Calculated properties

r²SCAN+rVV10 run on cubic Laves phase ZrW2(100)/orthorhombic antimony trisulfide (100) interface (remark: this method failed a lab check: work of separation) finished: work of separation W_sep = 3.51 J m⁻²
r²SCAN+rVV10 run on Mo(110) on HfO2(−111) (baddeleyite structure) (remark: this method failed a lab check: a work of adhesion's change between two substrates) finished: work of separation W_sep = 1.77 J m⁻², work of adhesion Wad (at most 2γ_metal) = 1.77 J m⁻², contact angle = 118 deg
r²SCAN+rVV10 run on tetragonal barium peroxide (001)/anosovite-type tantalum(V) nitride (110) interface finished: work of separation W_sep = 0.69 J m⁻², shortest interfacial contact distance = 1.82 Å, interface dipole (ID) = -1.35 eV
r²SCAN+rVV10 run on Re(0001) on TiO2(101) (anatase structure) (remark: this method failed a lab check: a work of adhesion's change between two substrates) finished: work of separation W_sep = 1.24 J m⁻², work of adhesion Wad (at most 2γ_metal) = 1.24 J m⁻², contact angle = 128 deg
r²SCAN+rVV10 run on cubic zinc sulfide (110)/cubic magnesium germanide (110) interface finished: work of separation W_sep = 0.72 J m⁻², shortest interfacial contact distance = 2.40 Å, interface dipole (ID) = 0.49 eV
r²SCAN+rVV10 run on cubic barium oxide (100)/orthorhombic antiperovskite Ba3GeO(010) interface finished: work of separation W_sep = 0.64 J m⁻², shortest interfacial contact distance = 2.56 Å
r²SCAN+rVV10 run on iron(110) coating on lithiophosphate-structured lithium phosphate (110) (remark: this method failed a lab check: a work of adhesion's change between two substrates) finished: work of separation W_sep = 0.60 J m⁻², work of adhesion Wad (at most 2γ_metal) = 0.60 J m⁻², contact angle = 142 deg
r²SCAN+rVV10 run on H-phase Ti2AlN(10-10)/hexagonal Nb2AlC(10-10) interface finished: work of separation W_sep = 4.49 J m⁻², shortest interfacial contact distance = 2.11 Å, contact potential = -0.16 eV
r²SCAN+rVV10 run on orthorhombic Ru2Si(100)/tetragonal diplatinum silicide (101) interface finished: work of separation W_sep = 4.49 J m⁻², shortest interfacial contact distance = 2.42 Å, contact potential = -0.60 eV
r²SCAN+rVV10 run on orthorhombic strontium metavanadate (001)/tetragonal AlGaAs2(100) [zincblende (110)] interface finished: work of separation W_sep = 0.52 J m⁻², shortest interfacial contact distance = 1.74 Å, interface dipole (ID) = 0.02 eV
r²SCAN+rVV10 run on cubic TbHg(100)/orthorhombic GeAsSe(001) interface (remark: this method failed a lab check: work of separation) finished: work of separation W_sep = 3.23 J m⁻²
r²SCAN+rVV10 run on high-temperature hexagonal barium aluminate (10-10)/loellingite iron diarsenide (010) interface finished: work of separation W_sep = 0.88 J m⁻², shortest interfacial contact distance = 1.91 Å, interface dipole (ID) = -0.34 eV